{"formula": "tetragonal Ca₂OPo", "sg": "#129", "xc": "hybrid DFT (HSE06)", "single-crystal elastic constant C33 [GPa]": 87.41, "single-crystal elastic constant C44 [GPa]": 18.35, "polycrystalline Poisson's ratio ν (Hill average)": 0.299}
{"formula": "rhombohedral BGa₄P₄Sb", "sg": "#160", "xc": "HSE12s", "volume per atom [Å³ per atom]": 20.1}
{"formula": "YBO2Se", "sg": "Cmc21", "xc": "AM05", "volume per atom [Å³ per atom]": 19.2}
{"formula": "monoclinic HfLa₂MgO₆", "sg": "#12", "xc": "DFT (r2SCAN)", "formation enthalpy [eV/atom]": -3.62}
{"formula": "monoclinic Hf₂S₄Se₂Ti", "sg": "#8", "xc": "r²SCAN+D3(BJ)", "average distance from the Ti site to its 6 nearest neighbors [Å]": 2.490}
{"formula": "CuGePTe", "sg": "R3m", "xc": "SevenNet-0 (machine-learned potential)", "remark": "without LO-TO splitting", "ω_max(Γ) [cm-1]": 289}
{"formula": "tetragonal ordered Mg₀.₅Zn₀.₅O", "sg": "#115", "case": "at 10 GPa", "xc": "DFT (PBEsol)", "volume per atom [Å³ per atom]": 11.1}
{"formula": "HfIr3", "sg": "Pm-3m", "xc": "DFT (PBEsol)", "N(E) within ~0.4 eV of E_F [states/eV per atom]": 0.703, "modulus of rigidity (Hill average) [GPa]": 168.3, "modulus of elasticity (Hill average) [GPa]": 427.7, "single-crystal elastic constant C11 [GPa]": 451.8, "single-crystal elastic constant C12 [GPa]": 240.5, "single-crystal elastic constant C44 [GPa]": 229.9}